Computed values

At the r2SCAN+rVV10 level, the band of the bend of OH bonded to Si (2 modes per cell) at the reacting site after the step O-H* + Si(nPr)(OMe)3 → O-Si(nPr)(OMe)2* + MeOH on amorphous SiO2 surface carrying 4.1 × 10¹⁴ OH/cm² (1.5 nm² supercell) (remark: such values missed their lab check in r2SCAN+rVV10; one small patch, and a learned potential made the glass; the product may have lower forms) shows a harmonic wavenumber of the band's lowest mode of 1038 cm-1, a harmonic wavenumber of the band's highest mode of 1063 cm-1, a harmonic wavenumber (as seen by a field normal to the surface) of 1062 cm-1 and a harmonic wavenumber (as seen by a field parallel to the surface) of 1051 cm-1.
According to r2SCAN+rVV10, the band of the Si-O stretch of OH bonded to Si (2 modes per cell) at the reacting site before the step O-H* + HfCl4 → O-HfCl3* + HCl on OH/H-terminated Si(100)-(2×1) (one of each per dimer, all OH on the same side of the dimer row) (1.2 nm² supercell) has a harmonic wavenumber of the band's lowest mode of 802 cm-1 and a harmonic wavenumber of the band's highest mode of 816 cm-1.
According to r2SCAN+rVV10, the band of the Si-N stretch of NH2 bonded to Hf and Si (mixed with the motion of the slab's own bonds; 4 modes per cell) at the reacting site after the step N-H* + Hf(OMe)4 → N-Hf(OMe)3* + MeOH on β-Si3N4(0001) with 6.0 NH2/nm² and 6.0 NH/nm² (1.5 nm² supercell) (remark: such values missed their lab check in r2SCAN+rVV10; the product may have lower forms) has a harmonic wavenumber of the band's lowest mode of 792 cm-1, a harmonic wavenumber of the band's highest mode of 838 cm-1, a harmonic wavenumber (as seen by a field normal to the surface) of 835 cm-1 and a harmonic wavenumber (as seen by a field parallel to the surface) of 816 cm-1.